First-principles data

| crystal | symmetry | system | method | N(E) within ~0.4 eV of E_F [states/eV per atom] |
|---|---|---|---|---|
| LiMg | P-3m1, no. 164 | m/n superlattice, m = 2, n = 2 | LDA | 0.466 |